{"compound": "Ag2GaSbTe4", "space_group": "Fmm2", "method": "r²SCAN+rVV10", "elastic constant C55 [GPa]": 13.4}
{"compound": "BaIn4", "space_group": "P-1", "method": "r2SCAN meta-GGA", "elastic constant C66 [GPa]": 13.4, "elastic constant C16 [GPa]": -1.0}
{"compound": "La2MgIr4Sn3", "space_group": "P-4m2", "method": "r2SCAN meta-GGA", "elastic constant C44 [GPa]": 20.0}
{"compound": "Sr3Pd2Ga9", "space_group": "Immm", "method": "r2SCAN meta-GGA", "elastic constant C12 [GPa]": 17.0, "elastic constant C22 [GPa]": 61.1}
{"compound": "Hf8C2O", "space_group": "C2/m", "method": "r2SCAN meta-GGA", "elastic constant C46 [GPa]": 0.1}
{"compound": "Ca2CoRuO6", "space_group": "P-1", "method": "r²SCAN+U", "elastic constant C45 [GPa]": 5.1, "elastic constant C46 [GPa]": 6.9, "elastic constant C56 [GPa]": -6.7}
{"compound": "Hf2V3Mn", "space_group": "R-3m", "method": "r2SCAN meta-GGA", "elastic constant C44 [GPa]": 28.3, "elastic constant C14 [GPa]": 2.1}
{"compound": "Ba2Sn2Ge", "space_group": "C2/m", "method": "r2SCAN meta-GGA", "elastic constant C46 [GPa]": 6.6}
{"compound": "MnFe14Si", "space_group": "Cmmm", "method": "r2SCAN meta-GGA", "elastic constant C23 [GPa]": 62.4}
{"compound": "SrIrO3", "space_group": "R-3c", "method": "r2SCAN meta-GGA", "elastic constant C11 [GPa]": 305, "elastic constant C12 [GPa]": 172, "elastic constant C13 [GPa]": 136, "elastic constant C33 [GPa]": 239, "elastic constant C44 [GPa]": 73.2, "elastic constant C14 [GPa]": -13.1}
{"compound": "Ba2GaBi5", "space_group": "I4mm", "method": "r²SCAN+rVV10", "elastic constant C11 [GPa]": 51.3, "elastic constant C12 [GPa]": 39.3, "elastic constant C13 [GPa]": 10.7, "elastic constant C33 [GPa]": 32.8}
{"compound": "Ti2CoAs", "space_group": "P21/m", "method": "r2SCAN meta-GGA", "elastic constant C25 [GPa]": 0.2}